DFT results

1. BaTiRuO6 [P-31m], at 1.5 GPa: PBEsol N(E) within ~0.4 eV of E<sub>F</sub> 0.749 states/eV per atom
2. trigonal CuPbF<sub>6</sub> [No. 143]: PBEsol N(E) within ~0.4 eV of E<sub>F</sub> 0.269 states/eV per atom, spin polarization near the Fermi level -25.57 %, maximum site-projected spin moment 0.703 μ_B
3. La4Zn4Al3In [Pm], -0.75% uniaxial strain along [100]: HISS N(E) within ~0.4 eV of E<sub>F</sub> 0.413 states/eV per atom, energy relative to the unstrained structure 0.391 meV atom⁻¹, uniaxial tensile stress (negative in compression) -0.739 GPa
4. monoclinic MoPt<sub>3</sub>Se<sub>8</sub> [No. 12]: rev-vdW-DF2 N(E) within ~0.4 eV of E<sub>F</sub> 0.408 states/eV per atom
5. orthorhombic La<sub>2</sub>Ag<sub>3</sub>Al [No. 69], strained +4.5% in shear between [001] and [010]: r2SCAN N(E) within ~0.4 eV of E<sub>F</sub> 0.752 states/eV per atom, energy relative to the unstrained structure 3.955 meV atom⁻¹, τ 1.154 GPa
6. monoclinic Hf<sub>8</sub>Ni<sub>4</sub>As<sub>3</sub>P [No. 8], (001)-plane biaxial strain: +0.75%: HSE06 N(E) within ~0.4 eV of E<sub>F</sub> 0.450 states/eV per atom
7. orthorhombic Mo<sub>2</sub>InGaO<sub>8</sub> [No. 44], 7.5 GPa: r2SCAN N(E) within ~0.4 eV of E<sub>F</sub> 0.235 states/eV per atom, spin polarization near the Fermi level 78.41 %, maximum site-projected spin moment 1.217 μ_B
8. orthorhombic Al<sub>8</sub>SiCN<sub>4</sub>S<sub>2</sub> [No. 38], -4.5% axial strain along [100] at fixed cross-section: BLYP N(E) within ~0.4 eV of E<sub>F</sub> 0.113 states/eV per atom
9. C10H6Br2AgI4N2 [P-1]: optB88-vdW (remark: doubtful: a missing or small moment may come from starting with too little spin, or none) N(E) within ~0.4 eV of E<sub>F</sub> 0.117 states/eV per atom
10. Nb3VAu2 [Pm]: MS-B86bl N(E) within ~0.4 eV of E<sub>F</sub> 0.703 states/eV per atom
11. rhombohedral Ta<sub>2</sub>Co<sub>3</sub>NiSi<sub>6</sub> [No. 160]: vdW-DF-C09 N(E) within ~0.4 eV of E<sub>F</sub> 0.352 states/eV per atom
12. tetragonal Fe<sub>2</sub>ZnAl [No. 139], spins antiparallel between neighbouring (110) planes: r2SCAN N(E) within ~0.4 eV of E<sub>F</sub> 0.737 states/eV per atom, spin polarization near the Fermi level 17.61 %, maximum site-projected spin moment 2.726 μ_B, E − E<sub>FM</sub> (reference started ferromagnetic) 187.6 meV per Fe atom
13. hexagonal Ta<sub>2</sub>CoAl<sub>3</sub> [No. 194]: rSCAN N(E) within ~0.4 eV of E<sub>F</sub> 0.661 states/eV per atom
14. orthorhombic In<sub>2</sub>C<sub>3</sub>P<sub>6</sub> [No. 65]: MS0 N(E) within ~0.4 eV of E<sub>F</sub> 0.321 states/eV per atom
15. orthorhombic Co<sub>5</sub>GaC<sub>2</sub> [No. 71], (001)-plane biaxial strain: -0.5%: r2SCAN (remark: doubtful: it relaxed to a cell whose proportions differ from the given one's by over 8%) N(E) within ~0.4 eV of E<sub>F</sub> 0.590 states/eV per atom, maximum site-projected spin moment 1.781 μ_B, energy relative to the unstrained structure 0.505 meV atom⁻¹, mean in-plane stress (negative in compression) -1.525 GPa
16. tetragonal V<sub>10</sub>MnCuSi<sub>4</sub> [No. 121], 20 GPa: BEEF-vdW N(E) within ~0.4 eV of E<sub>F</sub> 0.722 states/eV per atom
17. triclinic Cr<sub>4</sub>Al<sub>11</sub> [No. 2], uniaxial [100] strain of +1.2%: r2SCAN N(E) within ~0.4 eV of E<sub>F</sub> 0.370 states/eV per atom, spin polarization near the Fermi level -48.27 %, maximum site-projected spin moment 2.122 μ_B
18. triclinic W<sub>2</sub>Mo<sub>4</sub>AlGa [No. 1]: r2SCAN N(E) within ~0.4 eV of E<sub>F</sub> 0.415 states/eV per atom, energy relative to the ordered Pmmm structure -1.125 meV atom⁻¹
19. monoclinic ZrNbIr<sub>10</sub> [No. 12]: HISS N(E) within ~0.4 eV of E<sub>F</sub> 0.435 states/eV per atom
20. tetragonal Ti<sub>8</sub>Fe<sub>6</sub>IrPt [No. 139]: OFR2 N(E) within ~0.4 eV of E<sub>F</sub> 0.787 states/eV per atom
21. hexagonal Sc<sub>3</sub>TiN<sub>2</sub> [No. 194], 6 GPa: r2SCAN N(E) within ~0.4 eV of E<sub>F</sub> 0.633 states/eV per atom
22. trigonal TiCuAgF<sub>8</sub> [No. 156]: r2SCAN N(E) within ~0.4 eV of E<sub>F</sub> 0.149 states/eV per atom, spin polarization near the Fermi level -60.54 %, maximum site-projected spin moment 0.826 μ_B
23. Ta3MoSe8 [Imm2], +1% uniaxial strain along [100]: rev-vdW-DF2 N(E) within ~0.4 eV of E<sub>F</sub> 0.616 states/eV per atom, energy relative to the unstrained structure 0.840 meV atom⁻¹, uniaxial tensile stress (negative in compression) 1.362 GPa
24. tetragonal Si<sub>3</sub>CGe<sub>2</sub> [No. 115]: r2SCAN-L N(E) within ~0.4 eV of E<sub>F</sub> 0.076 states/eV per atom